Simulation summary

transition-state theory on r2SCAN+rVV10 gives the reaction O-SiH3* + NH2 → O-SiH2* + NH3 (hydrogen abstraction by a radical; following O-H* + SiH3(NiPr2) → O-SiH3* + HNiPr2; the grafted Si is bonded to one O of the surface) on α-cristobalite SiO2(101) with 4.9 single silanols per nm² (1.63 nm² cell) (remark: not checked against measurements; depends by tenths of an eV on whether the radical is hydrogen-bonded; depends on whether the radical takes a hydrogen bond) a log10 of the rate of crossing the barrier in s⁻¹ (from the gas at 1 Torr, per free site, 100 °C) of 4.7, a log10 of the rate of crossing the barrier in s⁻¹ (from the gas at 1 Torr, per free site, 200 °C) of 4.1, a log10 of the rate of crossing the barrier in s⁻¹ (from the gas at 1 Torr, per free site, 300 °C) of 3.7, a log10 of the rate of crossing the barrier in s⁻¹ (from the gas at 1 Torr, per free site, 400 °C) of 3.5, a log10 of the rate constant of crossing the barrier in s⁻¹ (from the adsorbed state, 100 °C) of 8.6 and a log10 of the rate constant of crossing the barrier in s⁻¹ (from the adsorbed state, 200 °C) of 9.1.

transition-state theory on r2SCAN+rVV10 gives the etch step (*Ge)2SiF2 + HF(g) → (*Ge)SiF3 + *GeH (HF breaking the Si-Ge back bond; once the site has reacted with 1 F2; Ge in place of three of the site's Si neighbours) on silicon (100)-(2×1) with a single fluorine on each dimer atom (cell area 1.18 nm²) (remark: this method missed its lab check on barriers) a log10 of the rate of crossing the barrier in s⁻¹ (from the gas at 1 Torr, per free site, 25 °C) of -10.9, a log10 of the rate of crossing the barrier in s⁻¹ (from the gas at 1 Torr, per free site, 250 °C) of -5.2, a log10 of the rate of crossing the barrier in s⁻¹ (from the gas at 1 Torr, per free site, 600 °C) of -2.1, a log10 of the rate constant of crossing the barrier in s⁻¹ (from the adsorbed state, 25 °C) of -6.7, a log10 of the rate constant of crossing the barrier in s⁻¹ (from the adsorbed state, 250 °C) of 1.2 and a log10 of the rate constant of crossing the barrier in s⁻¹ (from the adsorbed state, 600 °C) of 5.4.

transition-state theory on ωB97M-V//r2SCAN+rVV10 predicts that the reaction H2(g) + Cl* → H* + HCl(g) (exchange with a surface group; the two bonds swap partners) at a surface Si atom on Cl-covered Si0.5Ge0.5(001)-2×1, strained to the lattice of Si (−2.0%) (2.36 nm² cell) (remark: not checked against measurements; one random arrangement of the alloy) has a log10 of the rate of crossing the barrier in s⁻¹ (from the gas at 1 Torr, per free site, 400 °C) of -11.2, a log10 of the rate of crossing the barrier in s⁻¹ (from the gas at 1 Torr, per free site, 600 °C) of -7.6, a log10 of the rate of crossing the barrier in s⁻¹ (from the gas at 1 Torr, per free site, 800 °C) of -5.4 and a log10 of the rate of crossing the barrier in s⁻¹ (from the gas at 1 Torr, per free site, 1000 °C) of -3.8.

transition-state theory on r2SCAN+rVV10 predicts that the reaction N-W(NtBu)2(NMe2)* + NH3 → N-W(NtBu)2(NH2)* + HNMe2 (co-reactant's ligand exchange; following N-H* + W(NtBu)2(NMe2)2 → N-W(NtBu)2(NMe2)* + HNMe2; the grafted W is bonded to one NH of the surface) on β-Si3N4(0001) surface with 6.0 NH2/nm² and 6.0 NH/nm² (surface supercell of 1.50 nm²) (remark: this method missed its lab check on barriers) has a log10 of the rate of crossing the barrier in s⁻¹ (from the gas at 1 Torr, per free site, 100 °C) of -8.0, a log10 of the rate of crossing the barrier in s⁻¹ (from the gas at 1 Torr, per free site, 200 °C) of -6.1, a log10 of the rate of crossing the barrier in s⁻¹ (from the gas at 1 Torr, per free site, 300 °C) of -4.8, a log10 of the rate of crossing the barrier in s⁻¹ (from the gas at 1 Torr, per free site, 400 °C) of -3.9, a log10 of the rate constant of crossing the barrier in s⁻¹ (from the adsorbed state, 100 °C) of -0.1 and a log10 of the rate constant of crossing the barrier in s⁻¹ (from the adsorbed state, 200 °C) of 2.6.

transition-state theory on RPBE//r2SCAN+rVV10 gives the etch step (*Ge)2(*GeH)GeH + NH3(g) → (*Ge)(*GeH)GeH(NH2) + *GeH (NH3 breaking the Ge-Ge back bond) on germanium (100) surface in the 2×1 reconstruction with one hydrogen atom at each end of every dimer (in-plane cell area of 1.28 nm²) (remark: r2SCAN+rVV10 missed its lab check on barriers) a log10 of the rate of crossing the barrier in s⁻¹ (from the gas at 1 Torr, per free site, 25 °C) of -27.5, a log10 of the rate of crossing the barrier in s⁻¹ (from the gas at 1 Torr, per free site, 250 °C) of -14.7 and a log10 of the rate of crossing the barrier in s⁻¹ (from the gas at 1 Torr, per free site, 600 °C) of -7.7.

transition-state theory on rev-vdW-DF2//r2SCAN+rVV10 predicts that the etch step NF3(g) → 2 F (each on 1 Zr) + F (on 2 Zr) + N (on 1 O), which forms NO, where the NO is held as a cation (NF3 breaking its N-F bond) on bare monoclinic ZrO2(-111) (1.33 nm² cell) (remark: not checked against measurements) has a log10 of the rate of crossing the barrier in s⁻¹ (from the gas at 1 Torr, per free site, 25 °C) of 3.5, a log10 of the rate of crossing the barrier in s⁻¹ (from the gas at 1 Torr, per free site, 250 °C) of 2.7, a log10 of the rate of crossing the barrier in s⁻¹ (from the gas at 1 Torr, per free site, 600 °C) of 2.5, a log10 of the rate constant of crossing the barrier in s⁻¹ (from the adsorbed state, 25 °C) of 9.9, a log10 of the rate constant of crossing the barrier in s⁻¹ (from the adsorbed state, 250 °C) of 10.9 and a log10 of the rate constant of crossing the barrier in s⁻¹ (from the adsorbed state, 600 °C) of 11.5.